DFT results

Crystal & Case & Functional & Remark & Result \\
\hline
(0001) face of β-Si$_3$N$_4$ carrying 6.0 NH$_2$ and 6.0 NH groups per nm², with 2.7 HCl per nm² added & one impact of a neutral 25 eV Ar atom, normal impact, aimed 0.1 Å from the top Si atom, perpendicular distances of the path 1.66 Å to H 4.3 Å above the top and 1.73 Å to N 3.3 Å above the top, slab temperature 0 K, depth zero at the host's highest atom, positive into the slab, negative above & r2SCAN molecular dynamics & the total energy wasn't well conserved; one trajectory, not a mean & E$_{kin}$ of the projectile at 335.2 fs 1.85 eV \\
amorphous SiO$_2$ surface with a free OH density of 1.4 nm⁻² & one impact of a neutral 5 eV F atom, incident along the normal, aimed at a point 0.1 Å from the highest Si atom, on a line that passes 1.28 Å from O at the top and 1.96 Å from H 0.1 Å above the top, slab at 0 K, at the moment of the greatest force on the projectile & r2SCAN molecular dynamics & the total energy wasn't well conserved; one trajectory, not a mean; a learned potential made the glass & kinetic energy carried by the projectile 0.97 eV \\